{"compound": "a-SiO₂ with F coverage of 4.1 nm⁻²", "system": "O atom (in C3H6O; bonded to C, and to Si of the surface) of reacted acetone (inserted into a surface Si-O bond), coverage = 0.69/nm2", "method": "r2SCAN+rVV10", "remark": "one small patch, and a learned potential made the glass; the surface is metastable, as it has a lower form; other products may be lower", "O-C bond distance [angstrom]": 1.43, "length of the O-Si bond to the substrate [angstrom]": 1.61, "height above the topmost non-hydrogen atom of the adsorbate-free surface [angstrom]": -2.0}